compound; case; functional; remark; result
t-HfO2 (112) slab in vacuum (P42/nmc, 8 cation layers); uncapped and unpassivated, modeled in a 1×2 cell, hkl referred to a 3.6 × 3.6 × 5.2 Å unit cell; one-shot HSE06 on r²SCAN+rVV10 orbitals and geometries; "not checked against measurements; it may have no barrier to the lower form; only metastable"; "surface energy σ (mean of both faces) 1.64 J/m2; total energy relative to the bulk m-phase (P21/c) 621.5 meV per cation"
t-Hf0.5Zr0.5O2 (112) slab in vacuum (P42/nmc, 8 cation layers); indices based on a 3.6 × 3.6 × 5.2 Å unit cell, alternating Hf/Zr layers, 1 NH substituted for O per 37 Å² on each side; PBEsol on r²SCAN+rVV10 geometries; "not checked against measurements; it may have no barrier to the lower form; only metastable"; "surface energy σ (mean of both faces, relative to the crystal and free NH3 and H2O at 0 K) 1.99 J/m2; E_form referenced to monoclinic P21/c bulk and free molecular NH3 and H2O at 0 K 676.2 meV per cation"
slab model of the orthorhombic Pca21 ZrO2 (011) surface (free-standing, 8 cation layers); c as the polar axis, biaxial strain of +1.5%, OH⁻/H⁺ adsorbed on the positive/negative polar surfaces, 1 each per 39 Å²; r²SCAN+rVV10; not checked against measurements; "surface energy σ (mean of both faces, relative to the equally strained crystal and free H2O at 0 K) 1.35 J/m2; energy relative to the bulk monoclinic (P21/c) phase without strain and free H2O at 0 K 460.9 meV per cation; E_bulk(parent crystal, same strain) − E_bulk(monoclinic P21/c, unstrained) 51.0 meV per cation"
4-cation-layer unsupported (110) slab of anatase TiO2 (space group I41/amd); clean slab; r²SCAN on r²SCAN+rVV10 geometries; not checked against measurements; "surface energy σ (mean of both faces) 1.17 J/m2; magnitude of the vacuum potential step across the slab 0.00 eV"